Relaxed structures from a DFT study of Ge on As's site at the B core of the 30° Shockley partial in BAs (F-43m)

They can include metastable forms and reference structures, such as a clean host or a free molecule. Learned potentials proposed many of the starting structures, and made any amorphous part.

The defect in the dipole's cell (As287B288Ge, net moment 0.6 μB), relaxed in r2SCAN:
576
Lattice="18.0959 -16.6167 0.8433 17.1672 16.6167 -0.6945 0 0 13.5337" pbc="T T T"
As 10.553 7.952 -0.266
B 12.528 8.637 -0.168
B 24.258 8.636 -0.213
B 14.578 3.106 -0.056
As 14.527 5.179 -0.113
As 20.399 5.177 -0.094
B 16.483 5.866 -0.092
B 22.338 5.874 -0.139
As 16.464 7.938 -0.105
As 22.318 7.935 -0.149
B 18.42 8.624 -0.102
As 12.545 10.722 -0.147
As 18.424 10.696 -0.078
B 14.522 11.399 -0.087
B 20.377 11.382 -0.098
As 18.51 2.413 -0.019
B 20.445 3.108 -0.046
As 14.571 13.476 -0.018
As 20.402 13.454 -0.042
B 16.546 14.168 0.006
As 16.663 -0.351 0.09
B 12.799 0.334 0.078
B 18.593 0.341 0.069
B 22.664 -2.403 0.231
As 10.905 -0.385 0.153
B 10.939 -2.471 0.256
As 24.712 -5.849 0.383
B 9.051 -5.302 0.401
As 9.052 -3.282 0.397
As 26.683 -3.013 0.433
As 7.089 -5.938 0.497
B 26.687 -5.128 0.469
B 5.175 -2.474 0.607
As 5.226 -0.371 0.741
B 28.705 -2.369 0.773
B 3.343 0.353 0.827
As 34.776 -0.354 0.97
B 32.859 0.353 1.018
As 3.546 2.436 1.008
B 5.551 3.113 1.083
As 28.855 -0.289 1.154
As 5.595 5.193 1.158
B 29.115 3.192 1.293
As 29.142 5.236 1.323
B 7.58 5.858 1.321
B 25.253 5.909 1.442
As 25.239 7.957 1.449
B 9.567 8.664 1.391
As 9.648 2.366 1.5
As 27.187 2.512 1.486
As 11.564 5.172 1.496
As 23.323 5.188 1.538
As 13.516 7.946 1.54
As 21.438 2.419 1.645
B 11.607 3.092 1.565
B 23.365 3.121 1.58
As 17.47 5.175 1.61
B 13.529 5.867 1.558
B 19.417 5.864 1.598
As 19.396 7.932 1.586
B 15.482 8.63 1.582
B 21.343 8.62 1.555
As 15.493 10.707 1.607
As 21.341 10.683 1.574
B 17.457 11.393 1.624
As 8.094 -0.563 1.747
Ge 25.4 -0.297 1.743
B 21.538 0.347 1.73
As 15.575 2.413 1.662
B 17.52 3.104 1.66
As 17.498 13.468 1.686
B 19.456 14.162 1.676
B 17.749 -13.473 1.845
As 13.747 -0.36 1.805
As 19.605 -0.347 1.763
B 9.904 0.314 1.81
B 15.677 0.342 1.772
As 15.792 -14.172 1.855
As 17.798 -11.401 1.908
B 19.759 -10.712 1.925
B 15.867 -7.943 1.947
As 15.852 -5.875 1.935
B 17.798 -5.183 1.924
As 17.755 -3.112 1.875
B 13.838 -2.432 1.887
B 19.7 -2.419 1.872
B 13.916 -10.695 1.958
As 13.921 -8.634 1.977
As 19.779 -8.637 1.951
B 21.742 -7.95 1.994
As 21.738 -5.871 1.976
B 11.945 -5.211 1.991
B 23.696 -5.172 2.039
As 11.913 -3.143 1.95
As 23.683 -3.09 1.971
B 25.629 -2.361 2.037
As 25.695 -8.658 2.141
B 10.023 -7.982 2.077
As 10.015 -5.932 2.085
B 8.069 -2.57 2.079
As 27.677 -5.851 2.209
B 6.117 -5.255 2.212
As 6.129 -3.202 2.249
B 27.174 0.58 2.175
B 29.663 -5.19 2.376
As 29.704 -3.108 2.449
B 6.346 0.318 2.41
B 31.71 -2.439 2.525
As 2.385 -0.36 2.501
B 0.467 0.351 2.55
As 31.907 -0.355 2.695
B 30.028 0.346 2.776
As 6.555 2.387 2.768
As 30.078 2.451 2.926
B 28.168 5.92 3.035
B 8.577 3.03 3.094
B 26.206 3.278 3.137
As 8.578 5.14 3.058
As 26.207 5.283 3.13
As 10.553 7.954 3.118
B 10.554 5.855 3.152
B 22.344 5.872 3.242
As 22.321 7.934 3.233
B 12.527 8.639 3.217
B 24.266 8.625 3.17
As 12.542 10.726 3.239
As 12.619 2.403 3.306
As 24.325 2.445 3.278
B 14.573 3.103 3.33
B 20.452 3.106 3.335
As 14.524 5.177 3.27
As 20.403 5.175 3.288
B 16.481 5.865 3.292
As 16.464 7.938 3.277
B 18.42 8.625 3.281
As 18.427 10.698 3.304
B 14.519 11.401 3.302
B 20.382 11.385 3.284
As 20.416 13.459 3.338
B 18.614 0.342 3.447
B 24.356 0.365 3.397
As 18.516 2.413 3.363
As 14.565 13.477 3.373
B 16.539 14.168 3.396
As 18.702 -14.175 3.526
B 20.677 -13.476 3.55
As 16.681 -0.35 3.469
As 22.482 -0.331 3.466
B 12.74 0.333 3.483
B 14.846 -13.465 3.574
As 14.88 -11.395 3.629
As 20.733 -11.403 3.618
B 16.83 -10.706 3.61
As 16.843 -8.634 3.634
B 18.796 -7.945 3.638
As 18.785 -5.873 3.626
B 14.869 -5.189 3.627
B 20.739 -5.184 3.647
As 14.828 -3.12 3.581
As 20.699 -3.11 3.59
B 10.925 -2.459 3.644
B 16.763 -2.422 3.554
B 22.645 -2.405 3.611
As 10.809 -0.393 3.557
B 22.709 -10.722 3.68
As 11.004 -8.652 3.745
As 22.733 -8.638 3.702
B 12.944 -7.951 3.681
As 12.931 -5.889 3.671
B 24.706 -7.95 3.799
As 24.714 -5.853 3.763
B 9.027 -5.239 3.79
As 9.014 -3.172 3.789
As 26.699 -3.039 3.793
As 7.088 -5.934 3.881
B 26.692 -5.14 3.86
B 5.205 -2.478 3.987
B 27.234 0.569 3.992
B 28.732 -2.395 4.136
As 5.342 -0.39 4.099
B 3.414 0.343 4.181
As 34.751 -0.354 4.38
As 28.986 -0.321 4.417
B 32.829 0.352 4.432
As 3.559 2.43 4.383
B 5.558 3.107 4.455
As 5.599 5.189 4.536
B 29.133 3.192 4.644
As 27.214 2.511 4.717
As 29.146 5.237 4.696
B 7.582 5.855 4.702
B 9.567 8.661 4.778
As 9.621 2.357 4.889
As 11.558 5.166 4.881
As 23.318 5.195 4.932
B 13.526 5.863 4.942
B 25.25 5.913 4.853
As 13.515 7.943 4.922
As 25.239 7.96 4.852
B 21.341 8.618 4.937
As 25.519 -0.278 5.002
As 15.578 2.413 5.043
As 21.432 2.419 5.038
B 11.595 3.083 4.95
B 17.521 3.105 5.041
B 23.355 3.132 4.971
As 17.47 5.175 4.991
B 19.417 5.864 4.979
As 19.395 7.931 4.968
B 15.482 8.628 4.965
As 15.496 10.704 4.989
As 21.338 10.68 4.959
B 17.46 11.392 5.006
B 15.688 0.342 5.141
B 21.505 0.345 5.14
As 17.504 13.466 5.066
B 19.463 14.162 5.054
As 15.785 -14.173 5.247
B 17.745 -13.472 5.234
As 13.764 -0.36 5.168
As 19.585 -0.348 5.169
B 9.796 0.302 5.247
As 17.796 -11.4 5.293
B 13.918 -10.695 5.338
B 19.759 -10.709 5.31
As 19.78 -8.633 5.335
B 15.866 -7.943 5.331
As 15.85 -5.875 5.32
B 17.796 -5.184 5.309
As 11.917 -3.144 5.326
As 17.751 -3.113 5.261
As 23.683 -3.079 5.343
B 13.842 -2.432 5.265
B 19.694 -2.421 5.259
As 13.921 -8.634 5.36
B 21.745 -7.945 5.378
As 10.017 -5.934 5.449
As 21.742 -5.865 5.358
B 11.947 -5.211 5.369
B 23.708 -5.165 5.419
B 25.648 -2.343 5.382
As 25.695 -8.66 5.524
B 10.023 -7.982 5.45
B 8.043 -2.563 5.546
As 27.675 -5.855 5.597
B 6.112 -5.26 5.6
As 6.115 -3.211 5.649
B 29.658 -5.188 5.766
As 29.692 -3.101 5.844
B 31.69 -2.433 5.917
As 8.034 -0.559 5.91
As 2.416 -0.361 5.862
B 6.233 0.336 5.851
B 0.499 0.351 5.915
As 31.809 -0.341 6.11
B 29.859 0.38 6.198
As 6.529 2.398 6.163
As 30.031 2.463 6.316
As 8.573 5.141 6.444
B 28.174 5.908 6.417
B 8.567 3.035 6.482
B 26.271 3.116 6.509
As 26.241 5.198 6.507
B 10.552 5.853 6.537
As 10.554 7.95 6.502
As 24.35 2.437 6.648
B 22.336 5.876 6.628
As 22.317 7.937 6.618
B 12.529 8.636 6.599
B 24.258 8.636 6.554
As 12.546 10.72 6.619
B 24.518 0.374 6.736
As 12.628 2.404 6.685
As 18.508 2.413 6.748
B 14.578 3.106 6.711
B 20.443 3.109 6.72
As 14.526 5.179 6.653
As 20.398 5.177 6.673
B 16.483 5.866 6.675
As 16.464 7.938 6.661
B 18.419 8.625 6.665
As 18.424 10.696 6.688
B 14.523 11.399 6.681
B 20.377 11.383 6.669
As 14.572 13.475 6.749
As 20.402 13.454 6.725
As 22.56 -0.337 6.819
B 12.798 0.334 6.845
B 18.588 0.341 6.837
B 16.547 14.168 6.773
As 18.713 -14.175 6.905
B 20.686 -13.478 6.928
B 16.757 -2.423 6.939
As 10.905 -0.385 6.919
As 16.66 -0.351 6.858
B 14.825 -13.471 6.962
As 14.872 -11.399 7.014
As 20.737 -11.404 6.998
B 16.826 -10.709 6.995
As 16.841 -8.636 7.018
B 18.797 -7.945 7.022
As 18.787 -5.872 7.009
B 14.864 -5.19 7.011
B 20.743 -5.181 7.03
As 14.822 -3.12 6.966
As 20.703 -3.106 6.971
B 10.939 -2.471 7.023
B 22.657 -2.407 6.992
B 22.712 -10.725 7.062
As 10.998 -8.652 7.128
As 22.734 -8.639 7.084
B 12.941 -7.954 7.064
As 12.925 -5.89 7.056
As 24.711 -5.852 7.148
B 24.707 -7.95 7.181
B 9.051 -5.302 7.168
B 26.684 -5.13 7.239
As 9.052 -3.282 7.163
As 26.687 -3.016 7.186
As 7.089 -5.937 7.264
B 5.176 -2.474 7.373
B 28.708 -2.375 7.54
As 5.227 -0.371 7.508
B 3.344 0.353 7.594
As 34.776 -0.354 7.738
B 32.86 0.353 7.785
As 3.546 2.436 7.775
B 5.551 3.113 7.85
As 28.855 -0.296 7.921
As 5.595 5.192 7.925
B 29.115 3.183 8.061
As 29.139 5.232 8.09
B 7.58 5.857 8.088
B 25.252 5.911 8.209
As 25.239 7.959 8.216
B 9.567 8.662 8.158
As 9.648 2.366 8.267
As 27.181 2.521 8.252
B 11.608 3.092 8.332
B 23.362 3.126 8.346
As 11.564 5.171 8.263
As 23.321 5.193 8.304
B 13.529 5.867 8.325
As 13.516 7.946 8.307
B 15.482 8.63 8.349
B 21.342 8.622 8.322
As 21.34 10.684 8.341
As 15.574 2.413 8.429
As 21.436 2.42 8.412
B 17.519 3.105 8.427
As 17.469 5.175 8.376
B 19.416 5.865 8.365
As 19.395 7.933 8.352
As 15.494 10.707 8.374
B 17.457 11.393 8.391
B 19.456 14.162 8.443
As 8.094 -0.563 8.514
As 19.6 -0.348 8.53
As 25.397 -0.295 8.515
B 15.675 0.342 8.539
B 21.533 0.347 8.496
As 17.498 13.468 8.453
As 15.793 -14.173 8.622
B 17.75 -13.473 8.612
As 17.753 -3.113 8.642
B 19.698 -2.42 8.639
As 13.746 -0.36 8.572
B 9.904 0.314 8.577
As 17.798 -11.401 8.675
B 13.914 -10.699 8.725
B 19.76 -10.711 8.692
As 13.92 -8.636 8.744
As 19.78 -8.635 8.718
B 15.866 -7.944 8.714
As 15.851 -5.876 8.702
As 21.739 -5.869 8.743
B 17.797 -5.184 8.691
As 11.913 -3.143 8.717
As 23.669 -3.091 8.734
B 13.838 -2.432 8.654
B 10.023 -7.981 8.844
B 21.744 -7.948 8.76
B 11.945 -5.211 8.758
B 23.702 -5.171 8.805
B 8.069 -2.569 8.846
B 25.622 -2.358 8.789
As 25.695 -8.659 8.908
As 10.015 -5.932 8.852
B 27.167 0.569 8.939
As 27.678 -5.853 8.975
B 6.117 -5.254 8.979
As 6.129 -3.202 9.016
B 29.664 -5.192 9.143
As 29.706 -3.111 9.217
B 6.347 0.318 9.177
B 31.71 -2.44 9.292
As 2.386 -0.36 9.268
B 0.468 0.351 9.316
As 31.905 -0.354 9.462
B 30.026 0.348 9.544
As 6.555 2.387 9.535
As 30.081 2.452 9.695
As 8.578 5.14 9.825
B 28.169 5.921 9.802
B 8.577 3.03 9.861
B 26.209 3.283 9.905
As 26.207 5.288 9.898
B 10.554 5.854 9.918
As 10.554 7.953 9.885
B 24.266 8.627 9.937
As 24.326 2.456 10.043
As 14.524 5.177 10.038
B 22.343 5.875 10.009
As 16.464 7.938 10.045
As 22.32 7.936 10
B 12.528 8.639 9.984
B 18.42 8.625 10.048
As 12.543 10.725 10.006
As 12.619 2.403 10.073
As 18.515 2.414 10.13
B 14.572 3.103 10.097
B 20.451 3.107 10.103
As 20.403 5.176 10.055
B 16.481 5.865 10.059
As 18.427 10.698 10.071
B 14.52 11.4 10.068
B 20.382 11.385 10.051
As 14.564 13.477 10.14
As 20.416 13.459 10.105
As 16.679 -0.35 10.235
As 22.477 -0.336 10.228
B 18.612 0.342 10.214
B 24.364 0.365 10.152
B 16.539 14.168 10.162
As 18.703 -14.175 10.292
B 14.849 -13.465 10.341
B 20.678 -13.476 10.317
As 14.827 -3.12 10.348
B 16.763 -2.422 10.322
As 10.808 -0.393 10.324
B 12.739 0.333 10.25
As 14.881 -11.396 10.396
As 20.733 -11.402 10.385
B 16.83 -10.706 10.377
B 22.71 -10.721 10.447
As 16.843 -8.635 10.401
B 12.944 -7.951 10.447
B 18.797 -7.945 10.405
As 12.931 -5.889 10.438
As 18.785 -5.873 10.393
B 14.869 -5.189 10.394
B 20.74 -5.184 10.415
As 20.696 -3.111 10.358
B 10.925 -2.458 10.411
B 22.644 -2.407 10.381
As 11.004 -8.651 10.511
As 22.733 -8.637 10.469
As 24.714 -5.852 10.531
B 24.707 -7.95 10.565
As 7.088 -5.933 10.648
B 9.027 -5.239 10.557
B 26.691 -5.136 10.621
As 9.014 -3.171 10.556
As 26.702 -3.029 10.569
B 5.205 -2.478 10.754
B 27.224 0.562 10.765
B 28.736 -2.392 10.903
As 5.342 -0.39 10.866
B 3.415 0.343 10.948
As 34.752 -0.354 11.145
As 3.559 2.43 11.149
As 28.986 -0.318 11.186
B 32.83 0.352 11.198
B 5.558 3.107 11.222
As 5.599 5.189 11.303
B 29.134 3.191 11.411
As 27.212 2.512 11.486
As 29.145 5.237 11.463
B 7.582 5.856 11.469
B 9.567 8.662 11.542
As 11.558 5.166 11.648
B 25.251 5.914 11.622
As 25.239 7.961 11.619
As 9.621 2.357 11.657
B 11.594 3.083 11.718
B 23.357 3.134 11.74
As 23.318 5.196 11.695
B 13.526 5.863 11.709
B 19.417 5.863 11.747
As 13.515 7.943 11.69
As 19.395 7.931 11.735
B 15.482 8.628 11.732
B 21.341 8.618 11.705
As 21.338 10.68 11.726
As 25.518 -0.274 11.775
As 15.578 2.413 11.809
As 21.432 2.42 11.804
B 17.521 3.104 11.809
As 17.471 5.175 11.758
As 15.496 10.704 11.756
B 17.46 11.392 11.773
As 17.503 13.466 11.833
B 19.463 14.162 11.821
As 13.764 -0.359 11.936
As 19.588 -0.348 11.931
B 15.688 0.342 11.908
B 21.511 0.346 11.908
As 15.786 -14.172 12.013
B 17.746 -13.472 12.001
As 17.752 -3.112 12.028
B 13.842 -2.432 12.032
B 19.696 -2.42 12.027
B 9.796 0.302 12.015
As 17.796 -11.4 12.06
B 13.918 -10.695 12.105
B 19.759 -10.709 12.077
As 13.921 -8.634 12.127
As 19.78 -8.633 12.102
B 15.867 -7.943 12.097
B 21.746 -7.944 12.145
As 15.851 -5.875 12.087
As 21.743 -5.863 12.126
B 11.947 -5.211 12.136
B 17.797 -5.184 12.076
As 11.917 -3.144 12.093
As 23.684 -3.076 12.115
B 10.023 -7.982 12.217
As 10.017 -5.934 12.216
B 23.71 -5.163 12.187
B 25.65 -2.34 12.157
As 25.695 -8.659 12.291
B 8.042 -2.563 12.313
As 27.675 -5.853 12.362
B 6.112 -5.26 12.367
As 6.115 -3.211 12.416
B 29.658 -5.186 12.532
As 29.691 -3.1 12.615
As 2.416 -0.36 12.628
B 6.233 0.336 12.618
B 31.69 -2.432 12.683
As 8.034 -0.559 12.678
B 0.498 0.351 12.681
As 31.81 -0.34 12.875
As 6.529 2.399 12.93
B 29.86 0.382 12.97
As 30.032 2.466 13.086
B 8.566 3.035 13.249
As 8.573 5.142 13.211
B 28.174 5.909 13.184
B 26.27 3.113 13.279
As 26.242 5.196 13.274
B 10.552 5.854 13.303
As 24.348 2.43 13.412
B 24.523 0.382 13.505
As 12.629 2.404 13.452
As 22.571 -0.33 13.585
As 18.713 -14.175 13.671
B 14.826 -13.47 13.728
B 20.686 -13.478 13.695
As 14.822 -3.12 13.732
As 20.708 -3.104 13.74
B 16.758 -2.423 13.706
As 14.873 -11.398 13.781
As 20.736 -11.404 13.765
B 16.826 -10.708 13.761
B 22.712 -10.725 13.828
As 16.842 -8.635 13.785
B 12.942 -7.953 13.831
B 18.797 -7.945 13.789
As 12.925 -5.889 13.822
As 18.788 -5.87 13.776
B 14.865 -5.189 13.778
B 20.744 -5.18 13.798
As 10.998 -8.651 13.894
As 22.734 -8.639 13.851
B 24.707 -7.948 13.948
